DFT results

Calculations on the interface between two L1_2-Al3Sc(111) slabs with 15 interfacial O atoms per nm² (bottom to top, close-packed rows parallel, leads twinned) with r²SCAN + Landauer transport (remark: this method missed its lab check on sharp joins of pure metals; an idealized interface; a lower structure may exist) yield an area-normalized resistance of 56.5 fΩ m², a R̄ of 96.9 % and a ballistic Landauer conductance per unit area of 0.01715 ×10¹⁵ S/m².